Simulation summary

Within r2SCAN+D3(BJ), TiMo2Se6 (space group P3m1) (-1.5% biaxial strain in the (0001) plane) is found to have a lowest optical phonon frequency at Γ (imaginary shown as negative) of 20.92 1/cm.

Cu₂HgSiSe₂Te₂ (space group Fmm2) was studied in PET-OMAD-S (machine-learned potential), where its lowest optical phonon frequency at Γ (imaginary shown as negative) equals 26.54 1/cm.

rock-salt HfN (space group Fm3̄m) (+5.4% shear strain between [001] and [110]) was studied in DFT-PBEsol, where its lowest optical phonon frequency at Γ (imaginary shown as negative) equals 507.7 1/cm.

SrCu2In2 (space group I4/mmm) was studied in DFT-PBEsol, where its lowest optical phonon frequency at Γ (imaginary shown as negative) equals 88.47 1/cm.

Within DFT-PBEsol, Mg4SSe2Te (space group R3m) is found to have a lowest optical phonon frequency at Γ (imaginary shown as negative) of 31.80 1/cm, a mean electronic dielectric constant ε_∞ of 4.925 and a long-wavelength index of refraction (isotropic average) of 2.219.

Li₂MgI₄ (space group Cmmm) (on the lattice of Li2CdI4) was studied in DFT-PBEsol, where its lowest optical phonon frequency at Γ (imaginary shown as negative) equals 49.94 1/cm, its mean electronic dielectric constant ε_∞ equals 4.241 and its long-wavelength index of refraction (isotropic average) equals 2.059.

Within DFT-HSE06, RuAl₇ (space group Cmmm) is found to have a lowest optical phonon frequency at Γ (imaginary shown as negative) of 119.8 1/cm.

Within DFT-PBEsol, La₂PdCu (space group P4/mmm) is found to have a lowest optical phonon frequency at Γ (imaginary shown as negative) of 49.44 1/cm.

Within DFT-PBEsol, beta-MoSi2 (space group P6222) (-2.4% biaxial strain in the (10-10) plane) is found to have a lowest optical phonon frequency at Γ (imaginary shown as negative) of 195.6 1/cm.

AlNbO₄ (space group I4₁md) (+2.25% shear strain between [001] and [100]) was studied in MACE-MPA-0 (machine-learned potential), where its lowest optical phonon frequency at Γ (imaginary shown as negative) equals 114.9 1/cm.

YScB₄ (space group P6/mmm) was studied in DFT-PBEsol, where its lowest optical phonon frequency at Γ (imaginary shown as negative) equals 217.5 1/cm, its basal-plane ρ_e-ph at 300 K equals 10.44 μΩ-cm, its phonon resistivity ρ_ph parallel to c at T = 300 K equals 12.21 μΩ-cm, its electron-phonon coupling parameter equals 0.345 and its electron MFP at 300 K equals 10.96 nm.

Hf₃AlN₂ (space group Immm) was studied in PET-OMAD-S (machine-learned potential), where its lowest optical phonon frequency at Γ (imaginary shown as negative) equals -54.69 1/cm.